Simulation summary

compound	symmetry	theory	remark	net magnetic moment [μB/atom]
YFeO3	P63/mmc	DFT (LDA)	not the ground state	0.60